First-principles data

Task: estimate the GGA-PBEsol result for strontium metaniobate [#123] ((001) biaxial strain, ε = +2.25%).
Answer: lowest zone-center optical phonon frequency (negative if imaginary) -230.6 cm^-1, ε∞ (isotropic average) 6.238, orientationally averaged refractive index in the long-wavelength limit 2.498 and extraordinary minus ordinary refractive index -0.023

Q: What does r²SCAN give for Pb2SSe [R-3m] (+1% biaxial strain in the (0001) plane)?
A: The lowest zone-center optical phonon frequency (negative if imaginary) is 12.98 cm^-1.

Task: estimate the PET-OMat-S (machine-learned potential) result for Zr5C2N3 [R-3m].
Answer: lowest zone-center optical phonon frequency (negative if imaginary) 96.87 cm^-1

Task: estimate the SevenNet-0 (machine-learned potential) result for Ru2NiCu2 [#71] (remark: doubtful: it relaxed to a cell whose proportions differ from the given one's by over 8%).
Answer: lowest zone-center optical phonon frequency (negative if imaginary) 28.32 cm^-1

Q: What does PET-OMat-S+D3(BJ) (machine-learned potential) give for Al4SeS3 [#156]?
A: The lowest zone-center optical phonon frequency (negative if imaginary) is -34.77 cm^-1.

Q: What does LDA give for Sr4GeBr4 [#215]?
A: The lowest zone-center optical phonon frequency (negative if imaginary) is 38.36 cm^-1.

Q: What does LDA give for In4P2AsSb [#111]?
A: The lowest zone-center optical phonon frequency (negative if imaginary) is 48.74 cm^-1.

Task: estimate the MACE-MPA-0 (machine-learned potential) result for InAl3P2Sb2 [#6].
Answer: lowest zone-center optical phonon frequency (negative if imaginary) 48.54 cm^-1